ErRhS3 (Pnma) by r²SCAN → formation enthalpy -1.46 eV per atom
Li8Ag32AuF39 (P1), ISPIN = 1 by r²SCAN → formation enthalpy -1.50 eV per atom
Ba6SrCuSn8O24 (Amm2) by GGA-PBEsol → formation enthalpy -2.13 eV per atom
HfVAlC (P63mc) by GGA-PBEsol → formation enthalpy -0.57 eV per atom
Ag2SiSeS2 (Cmc21) by r²SCAN → formation enthalpy -0.41 eV per atom
Ti22Ta2O49 (Pm) by r2SCAN+U → formation enthalpy -3.26 eV per atom
Ca2Mg2PtAs3 (P63/mmc) by r²SCAN → formation enthalpy -1.12 eV per atom
PtV2O6 (C2/c) by r2SCAN+U → formation enthalpy -1.90 eV per atom
Ga3Se2S (Cmcm) by r2SCAN+rVV10 → formation enthalpy -0.71 eV per atom
Pd2IrAsTe2 (Pnma) by r²SCAN → formation enthalpy -0.29 eV per atom
Ru3Al2Si2 (I4/mmm) by r²SCAN → formation enthalpy -0.75 eV per atom
tau1-Fe3Al3Si2 by r²SCAN → formation enthalpy -0.22 eV per atom
Li2Sr2Mg2SiTe3 (P-3m1) by r²SCAN → formation enthalpy -1.21 eV per atom
VGaGe (Fdd2) by r2SCAN+rVV10 → formation enthalpy -0.21 eV per atom
Hf5O9S (Pca21) by r²SCAN → formation enthalpy -3.57 eV per atom
PdTe3 (P-3m1) by r2SCAN+rVV10 → formation enthalpy -0.23 eV per atom
ErHfN2 (P63/mmc) by r²SCAN → formation enthalpy -1.95 eV per atom
Cu3ZnTi24Se48Br (Pm) by r2SCAN+rVV10 → formation enthalpy -1.22 eV per atom
NdPaO4 (Fd-3m) by r²SCAN → formation enthalpy -3.94 eV per atom
ErMo15C8 (Cm) by r²SCAN → formation enthalpy -0.13 eV per atom
Zr2Be17 (R-3m) by r²SCAN → formation enthalpy -0.26 eV per atom
LiNb8O10 (Pmmm) by r²SCAN → formation enthalpy -2.33 eV per atom
SnGe4Si3 (Amm2) by r2SCAN+rVV10 → formation enthalpy 0.06 eV per atom
KNi2O4 (P21/m) by r2SCAN+U → formation enthalpy -1.16 eV per atom
Na15Ag(CN2)8 (Cm) by r²SCAN → formation enthalpy -0.51 eV per atom
Cs12Ag6Bi5AuCl36 (C2/m) by HSEsol → formation enthalpy -1.41 eV per atom
Ca9Bi2Te6 (Cmc21) by r2SCAN+rVV10 → formation enthalpy -1.63 eV per atom
Zr2OsIrSb2 (P-4m2) by r²SCAN → formation enthalpy -0.79 eV per atom
Bi6Se (R-3m) by r2SCAN+D4 → formation enthalpy -0.09 eV per atom
HoPaO4 (I41/amd) by HSE → formation enthalpy -3.90 eV per atom
TiNbSe4 (P2/m) by r2SCAN+D4 → formation enthalpy -1.13 eV per atom
Mn8Pt7B (I4/mmm) by r²SCAN → formation enthalpy -0.52 eV per atom